DFT results

At the PBE level, ordered ZnS0.75Se0.25 (P3m1) (under +1.2% shear between [0001] and [1-100]) shows a mean distance to the nearest neighbour of 2.368 Å, a shortest distance from Zn to its first shell of neighbours of 2.350 Å and a longest distance from Zn to its first shell of neighbours of 2.476 Å.
According to PBEsol, CuCrOS (Pm) (under +1.2% shear between [010] and [100]) has a mean distance to the nearest neighbour of 2.032 Å.
At the PBEsol level, ordered Sn0.25Si0.75 (Fmm2) (under biaxial strain of +1.5% in the (010) plane, other dimensions fixed) shows a mean distance to the nearest neighbour of 2.437 Å, a shortest distance from Sn to its first shell of neighbours of 2.578 Å and a longest distance from Sn to its first shell of neighbours of 2.642 Å.
At the PBE level, In2GaN2As (P3m1) (+2% axial strain along [0001] at fixed cross-section) shows a mean distance to the nearest neighbour of 2.217 Å, a shortest distance from Ga to its first shell of neighbours of 1.966 Å and a longest distance from Ga to its first shell of neighbours of 2.208 Å.
At the PBE level, BaSrHf2O6 (P4/mmm) (+1.6% biaxial strain in the (001) plane, other dimensions held) shows a mean distance to the nearest neighbour of 2.278 Å, a shortest distance from O to its first shell of neighbours of 2.066 Å and a longest distance from O to its first shell of neighbours of 2.126 Å.
At the PBE level, KHAs2O6 (P2_1/c) (under biaxial strain of +3.6% in the (100) plane, other dimensions fixed) shows a mean distance to the nearest neighbour of 1.707 Å, a shortest distance from O to its first shell of neighbours of 1.008 Å and a longest distance from O to its first shell of neighbours of 1.951 Å.
At the PBEsol level, ScCu2GaO4 (P-3m1) (at the lattice parameters of ScCu2InO4) shows a mean distance to the nearest neighbour of 1.927 Å and a mean distance from the Ga site to its 6 nearest neighbours of 2.111 Å.
According to PBE, Cu3TaSe4 (P-43m) (on the lattice of Cu3TaS4) has a mean distance to the nearest neighbour of 2.431 Å and a mean distance from the Se site to its 4 nearest neighbours of 2.436 Å.